Computed values

m-HfO$_{2}$, H$_\text{i}$–V$_\text{O}$ pair / HSE06 hybrid DFT (remark: the atom fills the vacancy) / metastable (2+/1+) double donor level above the valence band: 0.98 eV / metastable (2+/1+) double donor level below the conduction band: 4.71 eV / metastable (1+/0) donor level above the valence band: 5.28 eV / metastable donor ionization energy (1+/0): 0.41 eV / metastable acceptor ionization energy (0/1−): 4.97 eV / metastable (0/1−) acceptor level below the conduction band: 0.72 eV
monoclinic O$_{2}$Zr (P2$_{1}$/c), Cl$_\text{O}$–Al$_\text{Zr}$ pair / HSE06 hybrid DFT (remark: the host may rearrange around Al_Zr–Cl_O(+4)) / metastable (4+/3+) transition level above the valence band: 1.27 eV / metastable (4+/3+) transition level below the conduction band: 3.94 eV